{"compound": "MoW2Sn6", "space_group": "C222", "method": "DFT (r2SCAN)", "mean separation ⟨d⟩ between tungsten and its 10 closest neighbors [Å]": 2.963}